Task: estimate the TASK on r2SCAN geometries result for orthorhombic Pmc2₁ MgZnO2 with Cl at 2.6×10²¹ cm⁻³ on 6.25% of O sites (ordered alloy, periodic array of neutral dopants, site beside 2 Mg and 2 Zn, at the undoped r2SCAN lattice, site symmetry m, no spin-orbit coupling) (remark: not checked against measurements; another form is close in energy, and other methods may prefer it).
Answer: number of free electrons per dopant 1

Task: estimate the DFT-HSE06 result for interstitial H near the interface of SiO2 on the polar faces of Al0.25Ga0.75N (0.0 Å into the amorphous SiO2 from interface 2, the N face, (000-1), of Al0.25Ga0.75N against SiO2, bonded to 1 O at charge +1, bonded to 1 N at charge -1) (remark: one site in one model; the H stays a proton, with its electrons on the stack's own atoms; its depth differs with its charge; this method missed its lab check).
Answer: transition level above valence band of Al0.25Ga0.75N (+1/-1) 3.11 eV, transition level below conduction band of Al0.25Ga0.75N (+1/-1) 0.61 eV, transition level above valence band of amorphous SiO2 (+1/-1) 3.97 eV and transition level below conduction band of amorphous SiO2 (+1/-1) 3.50 eV

Q: What does r2SCAN+rVV10 give for an adsorbed Ru monomer on O-modified Ir(111) (¼ ML O) (remark: this method missed its lab check on metal adatoms; a lower site may have been missed; the added element's arrangement is assumed; one such structure, met by chance)?
A: The adsorption energy from the free atom, once it has entered or rearranged the surface is -5.907 eV.

Q: What does r2SCAN+rVV10 give for a 4-atom Sb cluster on hydroxylated monoclinic HfO2(-111), with 2.3 terminal OH and 2.3 bridging OH per nm² (lowest form found, unreacted with the surface) (remark: this method missed its lab check)?
A: The binding energy per atom against isolated adatoms (positive if bound) is 1.58 eV, the energy to detach one atom as an isolated adatom is 2.42 eV, the binding energy per atom against free atoms (positive if bound) is 2.47 eV and the energy to split into adsorbed clusters of 2 and 2 atoms is 1.95 eV.

Task: estimate the transition-state theory on HSE06-D3(BJ)//r2SCAN+rVV10 result for the reaction F* + H* → HF(g) (recombinative desorption) at the two atoms of one dimer (Ge-F and Ge-H) on silicon (001)-2x1 passivated with chlorine except at the sites involved (simulation cell of area 2.36 nm²) (remark: r2SCAN+rVV10 missed its lab check on barriers).
Answer: log10 of the rate constant of crossing the barrier in s⁻¹ (400 °C) 0.0, log10 of the rate constant of crossing the barrier in s⁻¹ (600 °C) 3.1, log10 of the rate constant of crossing the barrier in s⁻¹ (800 °C) 5.0 and log10 of the rate constant of crossing the barrier in s⁻¹ (1000 °C) 6.3

Q: What does PBEsol on HSE06 geometries give for a manganese interstitial (Mn_i) in diamond-cubic Ge (at the measured lattice, charge +1, spin 2, about C3v symmetry, nucleus: Ge with 4 Ge at 2.45 to 2.53 Å and 1 Mn at 2.46 Å, 2.46 Å from the atom with the most spin) (remark: the isotropic part lacks core polarization)?
A: The isotropic ⁷³Ge hyperfine coupling a is 8.03 MHz and the axial ⁷³Ge hyperfine coupling b (A∥ = a + 2b) is 0.75 MHz.

Task: estimate the DFT-PBEsol result for the band of the antisymmetric Mo-O stretch of O bonded to Ga and Mo (one mode per cell) at the reacting site after the step MoO2Cl2 → MoO2Cl* + Cl* on bare GaAs(110) surface with no adsorbates (simulation cell of 1.4 nm²) (remark: the product may have lower forms).
Answer: harmonic wavenumber 832 cm-1

Q: What does r2SCAN+rVV10 on rescaled rev-vdW-DF2 geometries give for Sn substituting for one Si atom 0.6 Å below the Si-terminated (10-11) surface of MoSi2 in its hexagonal form (remark: the same calculation in rev-vdW-DF2 missed its lab check on pure metals)?
A: The substitution energy (Sn taken from solid α-Sn, Si returned to solid Si) is -0.07 eV and the segregation energy (from the like site 4.5 Å deep, negative if this site is favored) is -2.18 eV.

Task: estimate the r2SCAN molecular dynamics result for one impact of a neutral 25 eV Ar atom on monolayer graphene in vacuum (incident along the surface normal, impact point 0.1 Å from the centre of the widest gap among the topmost atoms, path 1.32 Å from one top C and 1.36 Å from another top C, substrate at 0 K, snapshot at maximum force on the projectile) (remark: one trajectory, not a mean).
Answer: force on the projectile 26.5 eV/Å, distance from the projectile to the nearest C atom 1.92 Å, depth of the projectile (below the host's highest atom, negative above it) -1.13 Å and kinetic energy of the projectile 6.49 eV

Q: What does DFT-HSE06 give for an O vacancy with added N near the GeO2/Ge(001) interface (a-GeO2 side of interface 1, d = 0.4 Å) (remark: one site in one model; not checked against measurements)?
A: The passivation reaction energy (negative if exothermic) exchanging atoms with N2 molecules (Fermi level at mid-gap of Ge) is 0.60 eV and the passivation reaction energy (negative if exothermic) from NH3, releasing 3/2 H2 (Fermi level at mid-gap of Ge) is 1.71 eV.

Task: estimate the LAK on r2SCAN geometries result for an In atom (bonded to 4 O; to 5 O without the defect; 2.63 Å from the defect) at interstitial H (charge -1; as a hydroxyl; nearest metals Ga at 2.4 Å, Zn at 2.5 Å, In at 2.6 Å, Zn at 2.8 Å and Zn at 2.8 Å) in amorphous In-Ga-Zn-O (In:Ga:Zn = 1:3:2) (remark: such values missed their lab check, which had only other elements; a learned potential made the glass; metals trap two of the electrons, and in HSE06 such forms are almost never as stable as charge +1).
Answer: quadrupole coupling C_Q of ¹¹⁵In -257 MHz

Task: estimate the r2SCAN+rVV10 result for hexafluoroacetylacetone (enol) adsorbed on Si(110), with one H on each top Si atom (coverage 0.80 per nm², reacted: C5H3O2F6 (with H from the surface, on Si)) (remark: not checked against measurements; other products may be lower).
Answer: reactive adsorption energy from the gas (negative if exothermic) -1.51 eV

Task: estimate the LAK on r2SCAN geometries result for wz-CdSe (P6_3mc) with 1.39% Al substitution on the Cd sublattice, 2.4×10²⁰ cm⁻³ (ordered neutral dopants, r2SCAN+rVV10 lattice parameters of the pristine host, spin-orbit coupling neglected) (remark: not checked against measurements).
Answer: shift of the valence band edge on doping (aligned at the host's cores) -0.026 eV, spectral weight kept by the valence band edge 97 %, share of the valence band edge on Al 0.0 %, shift of the conduction band edge on doping (aligned at the host's cores) -0.033 eV, spectral weight kept by the conduction band edge 99 % and share of the conduction band edge on Al 0.7 %

Q: What does G0W0@ωB97X-D3(BJ)//ωB97X-D3(BJ) give for gaseous ZnCl(NSi2H6) (name: chloro(disilylamido)zinc) (remark: not checked against measurements)?
A: The binding energy of occupied level 14 (counted from the highest, with levels of like energy grouped) is 18.5 eV, the binding energy of occupied level 15 (counted from the highest, with levels of like energy grouped) is 18.9 eV, the binding energy of occupied level 16 (counted from the highest, with levels of like energy grouped) is 24.7 eV and the binding energy of occupied level 17 (counted from the highest, with levels of like energy grouped) is 25.6 eV.

Q: What does r2SCAN on r2SCAN+rVV10 geometries give for a surface Ru atom (bonded to H and 9 Ru; 1.2 Å below the adsorbate-free surface's top heavy atom; one of 2 alike) beside intact adsorbed Hf(MeCp)2Me(OMe) on Ru(0001) surface with a 1/4 ML p(2×2) oxygen adlayer in hcp hollow sites (0.57 nm⁻² coverage) (remark: at best metastable, as a reacted form is lower)?
A: The Bader charge of Ru (ground state) is 0.01 e and the Bader charge of Ru (with the core hole, counting its charge) is -0.27 e.

Q: What does rev-vdW-DF2 give for the band of the umbrella of CH3 bonded to Ga (2 modes per cell) at the reacting site after the step O-SiMe3* + GaMe3 → O-GaMe2* + SiMe4 (earlier: SiMe3(NMe2) binds at O-H and loses NMe2 as HNMe2) on (101) surface of α-cristobalite SiO2 with 4.9 Q³ silanols/nm² (simulation cell of 1.6 nm²) (remark: not checked against measurements; the product may have lower forms)?
A: The infrared intensity (per cell, field normal to the surface) is 3.5 km/mol.

Q: What does rev-vdW-DF2 give for substitutional I on the Si site 2.8 Å below the Si/Ti-terminated C54-TiSi2(131) surface (axes chosen so that a < b < c)?
A: The height of I above the clean surface's top atoms is -2.72 Å, the displacement of I from the lattice site is 0.11 Å, the distance from I to the nearest Ti is 2.62 Å, the distance from I to the nearest Si is 2.76 Å, the Bader charge of I is -0.64 e and the largest displacement of a host atom is 0.55 Å.

Task: estimate the DFT-r2SCAN result for beryllium diffusing by the vacancy mechanism in hafnium nitride HfN (space group Fm-3m, No. 225) (replacing hafnium, with a hafnium-site vacancy as its partner).
Answer: Bader charge of Be (in the lowest state) 1.67 e, magnetic moment of Be (in the lowest state) 0 μB, relaxation volume (in the lowest state) -4.5 Å³ and shortest Be-N distance (in the lowest state) 1.59 Å

Q: What does RPBE//rev-vdW-DF2 give for adsorbed CH3C(CH)O on the Al/Cu-terminated (001) facet of the η2 phase of CuAl (lattice parameters a > c > b) (remark: the same calculation in rev-vdW-DF2 missed its lab check)?
A: The formation energy (against CH4(g), H2O(g) and H2(g)) is 2.69 eV.

Q: What does DFT (LDA) give for wurtzite GaN with 8.33% Ca and 8.33% Ti on the cation sublattice ((0001) film, equibiaxial strain 0%, one SQS realization, cell contents Ga40Ca4Ti4N48) (remark: not checked against measurements)?
A: The longitudinal sound speed along c at open circuit is 7.49 km/s.

Task: estimate the HSE06 on r2SCAN geometries result for a Ga atom (bonded to 5 O; to 4 O without the defect; 3.31 Å from the defect) at an O vacancy (charge +2; the missing O was bonded to 2 Ga and 2 Zn; nearest metals Ga at 1.9 Å, Zn at 2.2 Å, Zn at 2.3 Å, Ga at 3.3 Å and Zn at 3.6 Å) in amorphous Ga-Zn oxide (Ga:Zn = 1:1) (remark: such values missed their lab check; a learned potential made the glass; includes a lasting rearrangement of the glass).
Answer: quadrupole coupling C_Q of ⁷¹Ga -14.9 MHz

Q: What does r2SCAN with HSE06 band edges give for oxygen at the phosphorus position (OP) in gallium aluminum phosphide GaAl3P4 (space group P-43m, No. 215) (chemically ordered alloy, growth conditions giving the lowest formation energy, Δμ(O) = -5.22 eV, Δμ(P) = -1.05 eV with respect to elemental O and P) (remark: not checked against measurements)?
A: The formation energy with Fermi level at valence band top (charge +1) is 1.16 eV and the formation energy with Fermi level at valence band top (charge -1) is 4.59 eV.

Q: What does r2SCAN+rVV10 give for an F atom (bonded to C; one of 2 alike) of intact adsorbed CF2 on (111) surface of TiN with a full oxygen overlayer where the next nitrogen layer would lie and hydrogen on every third oxygen atom (1.08 nm⁻² coverage) (remark: an idealized termination; at best metastable, as a reacted form is lower)?
A: The bond length F-C is 1.37 Å and the height above the adsorbate-free surface's top heavy atom is 1.8 Å.

Task: estimate the r2SCAN+rVV10 result for polar orthorhombic (Pca21) ZrO2 with Nd on 6.25% of the cation sites and compensating vacancies on 1.56% of the O sites ((001) thin film, in-plane biaxial strain 0%, one Zr30Nd2O63 quasirandom supercell, homogeneous ferroelectric switching with the path passing through the tetragonal polymorph) (remark: not checked against measurements).
Answer: switching barrier 39.4 meV per formula unit, energy of the reversed state relative to the start, with the dopants left in place 29.7 meV per formula unit and spontaneous polarization (half the charge switched along c) 46.6 μC/cm²

Q: What does rev-vdW-DF2 give for the reaction Rh(C2H4)2(Cp)* → Rh(cyclo[CCHCHCHCH])(C2H4)2* + H* on Rh(211) precovered with 1.7 (Cp) per nm² (A = 1.78 nm²) (remark: this method missed its lab check on clean surfaces' barriers; the layer rearranges into a higher form than its reference, and a lower one may exist; the search may have missed a lower arrangement of the layer; the clean surface was searched harder than the layer; the clean surface's value is doubtful)?
A: The energy of the transition state less that on the clean surface, both relative to the gas is 0.64 eV.

Q: What does LAK on r2SCAN geometries give for an O atom (bonded to 2 In and 2 Ga; to 1 In and 2 Ga without the defect; 3.37 Å from the defect) at an O vacancy (charge +2; the missing O was bonded to 1 In and 2 Ga; nearest metals Ga at 1.9 Å, In at 2.0 Å, Ga at 2.2 Å, In at 2.9 Å and Ga at 3.6 Å) in amorphous In-Ga-Zn oxide (In:Ga:Zn = 2:3:1) (remark: such values missed their lab check; a learned potential made the glass; includes a lasting rearrangement of the glass)?
A: The quadrupole coupling C_Q of ¹⁷O is -2.56 MHz.

Task: estimate the r2SCAN+rVV10 result for a single Nb adatom at an A step (with a square microfacet) of Co(0001) (remark: this method missed its lab check on barriers).
Answer: hopping barrier on the upper terrace 0.212 eV, hopping barrier along the step's foot 0.212 eV, barrier for descending the step by a hop, from its upper edge 0.964 eV, Ehrlich-Schwoebel barrier by a hop (descent saddle less terrace saddle) 1.174 eV, barrier for descending the step by exchange, from its upper edge 0.255 eV and Ehrlich-Schwoebel barrier by exchange (descent saddle less terrace saddle) 0.464 eV

Q: What does DFT-r2SCAN give for the recoil ejection of MoN from the surface of surface obtained by adding 4.8 N atoms per nm² to bare Mo(110) (MoN incl. shared ligands, outward surface-normal kick, 10 Mo-Mo, 1 Mo-N, 2 N-Mo surface bonds, Mo 0.94 Å below the top atom, 0.84 nm² cell, 0 K) (remark: this method missed its lab check on differences between elements' cohesive energies)?
A: The frozen-atom removal energy (to take neutral MoN far away with every atom frozen) is 11.34 eV.

Task: estimate the HISS result for As on Si's site next to a vacancy of Si in 4H-SiC (space group P63mc) (on the quasi-cubic site of Si and the quasi-cubic site of Si, net spin 2 μB at charge -1 and 1 μB at charge -2) (remark: the spin is unsure; such values missed their lab check).
Answer: vertical emission energy if radiative (electron capture at charge -1) 0.56 eV, vertical photoionization energy (electron release from charge -2) 1.44 eV, vertical emission energy if radiative (hole capture at charge -2) 2.24 eV and vertical photoionization energy (hole release from charge -1) 3.12 eV

Task: estimate the DFT-r2SCAN result for Cl-doped Zn2SnO4 (P4122), 6.25% Cl_O, 3.1×10²¹ cm⁻³ (periodic array of neutral dopants, site beside 3 Zn and 1 Sn, at the undoped r2SCAN lattice, no spin-orbit coupling) (remark: the same calculation in HSE06 missed its lab check).
Answer: computed change in the band gap on doping (between the host-like band edges) 0.047 eV

Task: estimate the r2SCAN on HSE06 geometries result for the hydrogen–lanthanum complex (H_i–La_Zr) in monoclinic ZrO2 (space group P2_1/c, No. 14) (charge +1, spin 1/2, about C1 symmetry, nucleus: O with 3 Zr at 2.15 to 2.25 Å and 1 La at 2.41 Å, 4.48 Å from the atom with the most spin) (remark: a lower, rearranged state exists).
Answer: quadrupole coupling eQVzz/h of ¹⁷O 0.78 MHz and net spin on the atom (in its Voronoi cell) 0.018 electrons

Task: estimate the r2SCAN with HSE06 band edges result for niobium at the aluminum position (NbAl) in CuAu-I GaAlAs2 (ordered compound, μi set to the pure elements) (remark: not checked against measurements).
Answer: formation energy with Fermi level in mid gap 2.05 eV and most stable charge with Fermi level in mid gap 0.00 e